Calculated properties

## Ag3AsSe3 (space group R3c), +0.75% biaxial strain in the (0001) plane
HSE06@PBE results
calculated E_gap: 1.46 eV

## monoclinic Ag2SbGaTe4 (space group C2)
r2SCAN meta-GGA results
calculated E_gap: 0.56 eV